[PBE0] triclinic Mg5ZnTe2SSe3 (space group P1) (remark: doubtful: it includes the strain energy of another functional's geometry): mixing energy relative to Mg5ZnS3Se3 and Mg5ZnTe3Se3 in the R3 structure = 0.630 meV per atom